Computed values

Task: estimate the PBEsol (partly with r²SCAN force constants) + T-matrix and Boltzmann transport result for cadmium at the zinc position in wurtzite zinc oxide (uncharged defects, concentration 1×10^20 cm^-3) (remark: the same calculation in r2SCAN missed its lab check).
Answer: mean phonon-defect scattering rate from the mass change alone (1.5 THz) 0.76 ns⁻¹, mean phonon-defect scattering rate from the mass change alone (2 THz) 4.1 ns⁻¹, mean phonon-defect scattering rate from the mass change alone (3 THz) 18 ns⁻¹ and mean phonon-defect scattering rate from the mass change alone (4 THz) 13 ns⁻¹

Task: estimate the r2SCAN result for an O atom (neighbours In at 2.13 Å (which has 6 O), In at 2.16 Å (5 O), In at 2.16 Å (6 O), In at 2.23 Å (5 O); 2.61 Å from the defect) at interstitial H (charge -1; as H on metal; nearest metals In at 1.8 Å, In at 2.1 Å, In at 2.8 Å, In at 2.8 Å and In at 2.8 Å) in a-In–Ga–Zn–O with cation ratio In:Ga:Zn = 10:1:1 (remark: such values missed their lab check; a learned potential made the glass; usually not the lowest form at this charge).
Answer: quadrupole coupling C_Q of ¹⁷O -1.39 MHz and field-gradient asymmetry η 0.50

Task: estimate the one-shot HSE06 on r²SCAN+rVV10 orbitals and geometries result for a free-standing ZrO2 slab (parent phase: polar orthorhombic Pca21, orientation: (100), cation layers: 6) (polar c axis, +1.5% in-plane biaxial strain, unpassivated) (remark: not checked against measurements; it may have no barrier to the lower form; only metastable; the k-mesh can miss a band edge).
Answer: ionisation energy (mean of both faces) 8.18 eV, electron affinity (mean of both faces) 3.06 eV and calculated band gap (counting any surface states) 5.11 eV

Q: What does harmonic transition-state theory on RPBE//rev-vdW-DF2 give for *SiCl3 → *SiCl2 + *Cl on the Co/Si-terminated CoSi2(110) facet?
A: The log10 of the forward rate constant in s⁻¹ (200 °C) is 10.7, the log10 of the forward rate constant in s⁻¹ (300 °C) is 11.0, the log10 of the forward rate constant in s⁻¹ (400 °C) is 11.2 and the log10 of the backward rate constant in s⁻¹ (300 °C, per site at unit coverages) is 11.1.

Q: What does ωB97X-D3(BJ) give for gaseous MoO(acac)2⁻ (quartet, anion of: bis(acetylacetonato)oxomolybdenum) (remark: a ground state's spin is unsure)?
A: The shortest Mo-O distance (center to ligand) is 1.667 Å, the longest Mo-O distance (center to ligand) is 1.976 Å, the smallest O-Mo-O angle is 82 degrees and the largest O-Mo-O angle is 145 degrees.

Task: estimate the r2SCAN result for an isolated [100] nanowire with a diameter of 0.81 nm, made of tetragonal niobium arsenide (I41md, #109) (10 atoms per unit cell, composition Nb5As5).
Answer: density of states at the Fermi level 0.271 states/(eV atom)

Task: estimate the HISS + transition-state theory with r²SCAN prefactors result for an O vacancy holding one H in amorphous InGaZnO4 of low density (5.24 g/cm³) (mean over sites) (remark: a learned potential made the glass; not checked against measurements).
Answer: log10 of the lowest-barrier hop's rate per second (charge +1, from H on metal to a hydroxyl, at 100 °C) -6.7, log10 of the lowest-barrier hop's rate per second (charge +1, from H on metal to a hydroxyl, at 250 °C) -1.0 and log10 of the lowest-barrier hop's rate per second (charge +1, from H on metal to a hydroxyl, at 400 °C) 2.2

Task: estimate the rev-vdW-DF2//r²SCAN+rVV10 result for the reaction N-H* + Mo(NMe2)4 → N-Mo(NMe2)3* + HNMe2 (Mo(NMe2)4 = tetrakis(dimethylamido)molybdenum) at a full inhibitor layer of acetic acid (bound by AcOH + NH2* → C2H3O2* + NH3; 4.3 per nm²), less one molecule per cell, on amorphous Si3N4 with 4.3 NH2 and 4.3 NH per nm² (1.16 nm² cell) (remark: not checked against measurements; its edge-sharing tetrahedra may be unusually reactive; one patch of a glass that a learned potential made; the slab has a lower form).
Answer: transition-state energy (relative to the separated reactants) 1.08 eV, activation barrier (from the adsorbed state) 1.76 eV, shift of the transition-state energy by the inhibitor (inhibited less uninhibited surface, each at its best site) 1.05 eV and reaction energy (from the separated reactants to the separated products) 0.02 eV

Q: What does PBE0-D3(BJ)//ωB97X-D3(BJ) give for the gas-phase dissociative ionization e⁻ + SiH3(OH) → SiH2(OH) + H⁺ + 2 e⁻ (remark: not checked against measurements)?
A: The thermochemical threshold energy at 0 K is 17.36 eV.

Task: estimate the r²SCAN molecular dynamics result for one impact of a neutral 5 eV Ar atom on graphite (0001) substrate (approach at 60° from perpendicular, extrapolated incoming path passing two first-layer C atoms at 1.80 and 0.95 Å, target temperature 0 K, depth increasing inward from the highest host atom) (remark: the total energy wasn't well conserved; one trajectory, not a mean).
Answer: gain in potential energy (at 1.3 fs) -0.03 eV, gain in potential energy (at 15.6 fs) 0.00 eV, gain in potential energy (at 28.6 fs) 0.16 eV, gain in potential energy (at 41.6 fs) 0.52 eV, gain in potential energy (at 54.6 fs) 0.85 eV and gain in potential energy (at 57.2 fs) 0.89 eV

Q: What does transition-state theory on rev-vdW-DF2//r²SCAN+rVV10 (no better than guessing on published processes) give for the initial uptake of (diisopropylamino)silane after the inhibitor butanethiol (100 Pa; a layer with a one-molecule gap in each cell wherever it stays) on pristine Cu(111) against a methylated amorphous SiO2 model of SiOCH bearing 2.8 Si-CH3 and 1.4 OH groups per nm² (p_precursor = 10 Pa) (remark: this method missed its lab check on sticking probabilities; first steps on ideal surfaces, not a film's selectivity; one patch of a glass that a learned potential made; the slab may have a lower form; this approach missed its lab check on selectivity; uptake on Cu(111) may be too high)?
A: The log10 of the uptake rate on Cu(111) over that on SiOCH (150 °C) is -24.0 and the log10 of the uptake rate on Cu(111) over that on SiOCH (250 °C) is -19.1.

Q: What does r²SCAN-D4//ωB97X-D3(BJ) give for the ionizing electron–BCl3(OH2) collision in the gas phase that yields the BCl3 cation, a neutral H2O fragment and 2 free electrons (remark: not checked against measurements)?
A: The thermochemical threshold energy at 0 K is 11.34 eV.

Task: estimate the LAK + Landauer transport result for Cu replacing Ni at a (110) twin boundary in NiSi (MnP-type) (solute coverage 2.94 atoms/nm²) (remark: the same calculation in r2SCAN missed its lab check on pure metals' clean boundaries; may not be converged).
Answer: specific resistance added to the clean boundary's -0.11 fΩ m², specific resistance 1.07 fΩ m², mean electron reflection probability 39.2 % and Landauer conductance per area 0.3645 ×10¹⁵ S/m²

Task: estimate the RPBE on r²SCAN geometries result for a neutral Nb vacancy in Nb (Im-3m) (remark: not checked against measurements).
Answer: formation energy 2.61 eV

Q: What does optB88-vdW//rev-vdW-DF2 give for CF3C(O)CCOH* on Ir(211) (remark: the same calculation in rev-vdW-DF2 missed its lab check)?
A: The adsorption energy (negative if bound) is -4.22 eV and the formation energy (against H2O(g), CH4(g), HF(g) and H2(g)) is 5.80 eV.

Task: estimate the scalar-relativistic CCSD(T) result for a pair of neutral Sr and In atoms in vacuum (pair energy minus the sum of the isolated-atom energies, lowest state found) (remark: not checked against measurements).
Answer: interaction energy (0.4 Å apart) 5267.9 eV, interaction energy (0.45 Å apart) 3721.0 eV, interaction energy (0.5 Å apart) 2716.7 eV, interaction energy (0.6 Å apart) 1563.6 eV, interaction energy (0.7 Å apart) 944.8 eV and interaction energy (0.8 Å apart) 571.1 eV

Task: estimate the HSE06 result for Rh on Hf's site in monoclinic HfO2 (P21/c) (in its lowest form at each charge) (remark: the supercell may bias an open shell's anisotropy; not checked against measurements).
Answer: lowest principal value of the elastic dipole (positive if it expands the crystal) (charge 0) -11.3 eV, middle principal value of the elastic dipole (positive if it expands the crystal) (charge 0) -2.3 eV and highest principal value of the elastic dipole (positive if it expands the crystal) (charge 0) 2.7 eV

Q: What does r2SCAN give for Ti at the coincidence interface of Rh(111) with Si-terminated 3C-SiC(111) (substituting on the most open Rh site, one solute atom per 0.75 nm², matched at 4:3 surface cells, rotated by 30°, SiC strained by 0.7% and 0.7%) (remark: not checked against measurements; an idealized interface, with no sites tried inside the SiC)?
A: The segregation energy from a substitutional site in bulk Rh (negative if bound) is 1.01 eV.

Task: estimate the r²SCAN+rVV10 result for GaN (wurtzite), Sc content 66.7% of cation sites (relaxed lattice parameters and positions (zero stress), one Sc32Ga16N48 SQS, no configurational averaging).
Answer: volume per cation site 25.29 Å³, c/a ratio 1.306 and mean internal parameter u 0.4615

Q: What does r²SCAN molecular dynamics give for the N PKA in hexagonal aluminum nitride (P63mc, #186) (WZ, 4 bonds to Al, 192-atom cell, 0 K, knock-on ≈3° off [0001], 69° from head-on with a bonded atom, impact parameter b = 0.2 Å to Al 3.1 Å ahead)?
A: The farthest excursion of the struck atom (after a recoil of 35.7 eV) is 2.02 Å, the farthest excursion of the struck atom (after a recoil of 42.8 eV) is 2.08 Å, the farthest excursion of the struck atom (after a recoil of 51.4 eV) is 2.15 Å, the farthest excursion of the struck atom (after a recoil of 61.6 eV) is 2.38 Å, the farthest excursion of the struck atom (after a recoil of 67.5 eV) is 2.50 Å and the farthest excursion of the struck atom (after a recoil of 74 eV) is 3.81 Å.

Q: What does PBE0-D3(BJ)/SMD//B3LYP-D4 give for the cleavage of the Si–H bond in the SiGe cluster model Si(GeH3)2(OH)-H by aqueous F⁻ (3 extra explicit H2O, [etchant] = 1 M, associative alternative to the lowest pathway found) (remark: this method missed its lab check)?
A: The Gibbs energy barrier at 25 °C (largest rise from the reactants or any minimum reached first) is 84.0 kJ/mol.

Q: What does PBE0-D3(BJ)//ωB97X-D3(BJ) give for the gas-phase dissociative electron attachment e⁻ + GaMe2(NH3) → GaMe(NH3) + CH3⁻ (remark: not checked against measurements)?
A: The thermochemical threshold energy at 0 K is 1.75 eV.

Q: What does r²SCAN+rVV10 give for a shorted capacitor of wurtzite Zn0.67Mg0.33O (0001) between Ta-ended TaN(111) electrodes (8 cation planes thick, ordered alloy with zigzag chains of the rarer cation, rock-salt TaN strained to fit the film, single domain) (remark: not checked against measurements)?
A: The mean out-of-plane polar cation-anion offset in the bulk is 0.61 Å.

Task: estimate the PBEsol at r²SCAN's lattice result for a defect pair of the oxygen interstitial and the hydrogen interstitial in zinc-blende Si0.5Ge0.5 (an ordered alloy, charge +1, C1 symmetry, local vibrational mode: the 3rd highest of 5 found about its light atoms) (remark: further local modes may be missing).
Answer: harmonic wavenumber (64-site cell, one k-point) 719 cm-1

Task: estimate the binary-encounter-Bethe (BEB) theory on Hartree-Fock orbitals with an ωB97M-V threshold result for gaseous Ru(cod)(CO)3 (name: tricarbonyl(1,5-cyclooctadiene)ruthenium) (remark: not checked against measurements; Hartree-Fock's electronic state may differ from DFT's).
Answer: total electron-impact ionization cross section at 8 eV 0.0957 Å², total electron-impact ionization cross section at 10 eV 0.640 Å², total electron-impact ionization cross section at 12 eV 1.67 Å², total electron-impact ionization cross section at 15 eV 4.09 Å², total electron-impact ionization cross section at 20 eV 9.62 Å² and total electron-impact ionization cross section at 30 eV 19.4 Å²

Task: estimate the B3LYP-D4/C-PCM with no outer waters result for aqueous [Au(NH3)3(H2O)]³⁺ (square planar, singlet).
Answer: O-H bond length of the most positive H 0.979 Å, zero-point energy 382.4 kJ/mol and coordination number of Au 4

Task: estimate the HSE06-D3(BJ)//r²SCAN+rVV10 result for the reaction Hf* + 4 F* + 3 H(Me2amd)(g) → Hf vacancy + HfF(Me2amd)3(g) + 3 HF(g) (Me2amd = N,N'-dimethylacetamidinate) at a top Hf atom (originally bonded to 6 F) on (100) facet of HfF4 (1.52 nm² slab cell) (remark: r2SCAN+rVV10 missed its lab check on which materials etch).
Answer: overall reaction energy per atom removed 4.35 eV

Q: What does ωB97M-V without VV10//ωB97X-D3(BJ) give for gaseous AuMe(CNMe) (name: methyl(methyl isocyanide)gold) (remark: not checked against measurements)?
A: The mean static electronic polarizability is 12.3 Å³.

Task: estimate the binary-encounter-Bethe (BEB) theory on Hartree-Fock orbitals with an ωB97M-V threshold result for gaseous CH3CCl3 (name: 1,1,1-trichloroethane) (remark: not checked against measurements).
Answer: electron-impact ionization rate coefficient (Maxwellian electrons, kT = 2 eV) 1.8e-16 m³/s, electron-impact ionization rate coefficient (Maxwellian electrons, kT = 3 eV) 1.9e-15 m³/s, electron-impact ionization rate coefficient (Maxwellian electrons, kT = 5 eV) 1.5e-14 m³/s and electron-impact ionization rate coefficient (Maxwellian electrons, kT = 10 eV) 8.6e-14 m³/s

Task: estimate the r²SCAN molecular dynamics result for the recoil ejection of O from the surface of initially clean W(110) surface with O at a coverage of 1.2 × 10¹⁴ cm⁻² (single recoil event of 7.635 eV, outermost O knocked outward at 0° to the surface normal, 3 O-W bonds to the substrate, 0.85 nm² supercell at 0 K).
Answer: kinetic energy of the O along the normal (at 5.82 fs) 6.00 eV, kinetic energy of the O along the normal (at 12.95 fs) 3.25 eV, kinetic energy of the O along the normal (at 23.22 fs) 1.52 eV, kinetic energy of the O along the normal (at 34.91 fs) 0.91 eV and kinetic energy of the O along the normal (at 52.47 fs) 0.56 eV

Task: estimate the scalar-relativistic PBE0 result for a pair of neutral H and W atoms in vacuum (pair energy minus the sum of the isolated-atom energies, lowest state found) (remark: not checked against measurements).
Answer: interaction energy (0.07 Å apart) 8086.8 eV, interaction energy (0.1 Å apart) 4608.5 eV, interaction energy (0.125 Å apart) 3159.0 eV, interaction energy (0.15 Å apart) 2266.6 eV, interaction energy (0.2 Å apart) 1262.8 eV and interaction energy (0.25 Å apart) 764.9 eV

Task: estimate the ωB97M-V//ωB97X-D3(BJ) result for the gas-phase dissociation RhCp(NMe3)⁻ → RhCp⁻ + NMe3 (remark: not checked against measurements; a ground state's spin is unsure; the ion is at best metastable; a dipole-bound anion wouldn't show in this basis).
Answer: dissociation energy at 0 K 0.53 eV